Simulation summary

[DFT (PBEsol)] migration of interstitial N along the Σ5 (310) symmetric tilt grain boundary about [001] in CsCl-structured RuAl (remark: not checked against measurements): segregation energy relative to the same defect in bulk RuAl (negative = favourable) = -0.69 eV
[DFT (PBEsol)] diffusion of the Ru vacancy along the coincidence interface of RuAl(110) with N-terminated TiN(111), commensurate 13:21 interface supercell, rotated 11.3°, TiN strained 1.7%/-1.2% (remark: the same calculation in r2SCAN missed its lab check; an idealized interface): segregation energy relative to the same defect in bulk RuAl (negative = favourable) = -1.91 eV
[DFT (PBEsol)] diffusion of the interstitial H along the coincidence interface of RuAl(110) with O-terminated α-quartz SiO2(0001), matched at 10:6 surface cells, rotated by 0°, SiO2 strained by 1.1% and -1% (remark: the same calculation in r2SCAN missed its lab check; an idealized interface; some host atoms leave their sites in the lowest form; not relaxed in its magnetic state; the interface was relaxed in a higher electronic state): segregation energy relative to the same defect in bulk RuAl (negative = favourable) = -1.02 eV